{"formula": "NaUNpS4", "sg": "Imma", "case": "237Np Mössbauer spectrum", "xc": "r²SCAN+rVV10", "chemical isomer shift of neptunium with respect to NpAl2 [mm/s]": 20}
{"formula": "palladium neptunium bromide PdNpBr6", "sg": "C2/m, No. 12", "case": "237Np Mössbauer spectrum", "xc": "r²SCAN+rVV10", "chemical isomer shift of neptunium with respect to NpAl2 [mm/s]": -1}
{"formula": "sodium lead neptunium iodide Na2PbNpI8", "sg": "P2/m, No. 10", "case": "237Np Mössbauer spectrum", "xc": "r2SCAN", "chemical isomer shift of neptunium with respect to NpAl2 [mm/s]": 3}
{"formula": "lithium neptunium titanium sulfide Li3Np2TiS6", "sg": "C2/m, No. 12", "case": "237Np Mössbauer spectrum", "xc": "r2SCAN", "chemical isomer shift of neptunium with respect to NpAl2 [mm/s]": 18}
{"formula": "sodium magnesium neptunium nitride Na4MgNp3N8", "sg": "R-3m, No. 166", "case": "237Np Mössbauer spectrum", "xc": "r2SCAN", "chemical isomer shift of neptunium with respect to NpAl2 [mm/s]": -47}
{"formula": "sodium indium neptunium bromide NaInNpBr6", "sg": "P-31c, No. 163", "case": "237Np Mössbauer spectrum", "xc": "r2SCAN", "chemical isomer shift of neptunium with respect to NpAl2 [mm/s]": -1}
{"formula": "NaTl2NpS4", "sg": "P2/m", "case": "237Np Mössbauer spectrum", "xc": "r²SCAN+rVV10", "chemical isomer shift of neptunium with respect to NpAl2 [mm/s]": -17}
{"formula": "Cs2NpO2F4", "sg": "C2/m, No. 12", "case": "237Np Mössbauer spectrum", "xc": "r2SCAN", "chemical isomer shift of neptunium with respect to NpAl2 [mm/s]": -53}
{"formula": "lead platinum neptunium oxide PbPtNpO6", "sg": "P-31c, No. 163", "case": "237Np Mössbauer spectrum", "xc": "r2SCAN", "chemical isomer shift of neptunium with respect to NpAl2 [mm/s]": -57}
{"formula": "rubidium lanthanum neptunium selenide Rb4La3NpSe8", "sg": "R-3m, No. 166", "case": "237Np Mössbauer spectrum", "xc": "r²SCAN+rVV10", "chemical isomer shift of neptunium with respect to NpAl2 [mm/s]": 24}
{"formula": "lithium silver neptunium chloride Li2AgNpCl8", "sg": "P-1, No. 2", "case": "237Np Mössbauer spectrum", "xc": "r2SCAN", "chemical isomer shift of neptunium with respect to NpAl2 [mm/s]": -6}
{"formula": "thallium scandium neptunium telluride Tl4Sc3NpTe8", "sg": "R-3m, No. 166", "case": "237Np Mössbauer spectrum", "xc": "r²SCAN+rVV10", "chemical isomer shift of neptunium with respect to NpAl2 [mm/s]": 21}
{"formula": "silver scandium neptunium sulfide Ag2Sc2NpS6", "sg": "C2/m, No. 12", "case": "237Np Mössbauer spectrum", "xc": "r2SCAN", "chemical isomer shift of neptunium with respect to NpAl2 [mm/s]": -2}
{"formula": "calcium palladium neptunium selenide CaPdNpSe3", "sg": "P2_1/m, No. 11", "case": "237Np Mössbauer spectrum", "xc": "r2SCAN", "chemical isomer shift of neptunium with respect to NpAl2 [mm/s]": 15}
{"formula": "Tl2AgNp2Se6", "sg": "P-1", "case": "237Np Mössbauer spectrum", "xc": "r²SCAN+rVV10", "chemical isomer shift of neptunium with respect to NpAl2 [mm/s]": -2}
{"formula": "indium neptunium iodide InNpI4", "sg": "C2/c, No. 15", "case": "237Np Mössbauer spectrum", "xc": "r²SCAN+rVV10", "chemical isomer shift of neptunium with respect to NpAl2 [mm/s]": 27}